{"compound": "Cu (fcc) sigma-3 (111)[1-10] symmetric tilt grain boundary containing S", "system": "substituting for Cu 2.1 Å from the boundary plane, one solute atom per 0.66 nm²", "method": "r2SCAN", "remark": "this method missed its lab check", "solute binding energy relative to a substitutional site in bulk Cu, negative if bound [eV]": -0.01}
{"compound": "Ru at the Cu/TaN coincidence phase boundary, (111) plane of Cu against the N-terminated (0001) plane of WC-type TaN", "system": "one solute atom per 0.66 nm², matched at 4:3 surface cells, rotated by 30°, TaN strained by -0.6% and -0.6%", "method": "RPBE", "remark": "not checked against measurements; an idealized interface, with no sites tried inside the TaN", "ΔE_seg for the most stable segregation site, bulk Cu substitutional reference (negative = attractive) [eV]": -0.26}